Calculated properties

Compound  Symmetry  Functional  Theoretical band gap [eV]  expt.
gadolinium lutetium scandium oxide Gd₈Lu₇ScO₂₄  P1̄  HSE  6.18  -
Cu2ZnGeTe3S  P1  HSE  0.73  -
roquesite (copper indium sulfide)  -  HSE  1.20  band gap = 1.54 eV (chalcopyrite)
tungsten difluoride dioxide  Pmc2₁  DD-RSH-CAM with spin-orbit coupling  6.27  -
Al4SnC4  P63mc  HSE  1.47  -
Ca₃BN₃  P4/mmm  DD-RSH-CAM  1.76  -
silver copper tantalum fluoride Ag₃CuTa₈F₄₈  P1̄  HSE  3.13  -
Mg₂Al₂Se₃S₂  P3̄m1  G0W0 with spin-orbit coupling  2.95  -